amorphous InGaZnO4, In atom (bonded to 5 O; 2.90 Å from the defect) at an O vacancy holding two H (charge +2; as one H on metal and a hydroxyl; the missing O was bonded to 1 In, 1 Ga and 1 Zn; nearest metals Zn at 1.9 Å, Ga at 2.0 Å, In at 2.5 Å, Ga at 2.7 Å and Ga at 3.1 Å) by r2SCAN (remark: not checked against measurements; a learned potential made the glass; without the cell's charged background, about 0.2 eV higher per unit of positive charge; with the core hole its sign may differ) -> initial-state In 1s binding energy relative to the average for indium in the defect-free film -0.12 eV, ΔEB(In 1s, initial state) with respect to the same site in the defect-free cell 0.08 eV